Calculated properties

Zr2Te3 (R-3), (2-1-16) surface; r2SCAN+rVV10; surface energy γ: 0.7 J m-2
PbNi2V2O8 (I41cd), (110) surface; r2SCAN+U; surface energy γ: 0.9 J m-2
orthorhombic GaNi2O4 (Pmma), (110) facet; DFT (r2SCAN) (remark: may be polar); surface energy γ: 1.4 J m-2
cubic IrBaP (P213), (110) facet; r2SCAN+rVV10; surface energy γ: 1.1 J m-2
tetragonal Au2BaGe2 (I4/mmm), (112) facet; DFT (r2SCAN); surface energy γ: 0.6 J m-2
KNaSb2Se2S2 (P1), (001) surface; r2SCAN+rVV10; surface energy γ: 0.2 J m-2
clinometaborite (metaboric acid), (001) facet; DFT (r2SCAN); surface energy γ: 0.3 J m-2
monoclinic Ru2TiO6 (P21/c), (100) facet; DFT (r2SCAN); surface energy γ: 1.4 J m-2